Calculated properties

1. otherwise bare GaP(110), reaction Al(CH3)2* → AlCH3* + CH3(g) (desorption of a radical) at a surface P atom, surface supercell of 1.25 nm²: r²SCAN+rVV10 d_Al-C of the breaking bond, before rupture 1.95 Å